First-principles data

* bare TiN(100) versus amorphous Si3N4 with 4.3 NH2 and 4.3 NH per nm², initial uptake of tricarbonyl(trimethylenemethane)ruthenium after the inhibitor hexanethiol (100 Pa; a layer with a one-molecule gap in each cell wherever it stays), precursor at 10 Pa: transition-state theory on r2SCAN+rVV10 (no better than guessing on published processes) (remark: this method missed its lab check on sticking probabilities; first steps on ideal surfaces, not a film's selectivity; one patch of a glass that a learned potential made; the limits are for a further step that takes 1 s or no time; the slab has a lower form; this approach missed its lab check on selectivity; uptake on Si3N4 is rough; uptake on TiN(100) is rough) lower bound on log₁₀(r_TiN(100)/r_Si3N4) at 150 °C -25.5, lower bound on log₁₀(r_TiN(100)/r_Si3N4) at 250 °C -21.0, lower bound on log₁₀(r_TiN(100)/r_Si3N4) at 350 °C -17.9, upper limit of lg(R_TiN(100)/R_Si3N4) at T = 150 °C -13.3, upper limit of lg(R_TiN(100)/R_Si3N4) at T = 250 °C -9.3, upper limit of lg(R_TiN(100)/R_Si3N4) at T = 350 °C -8.2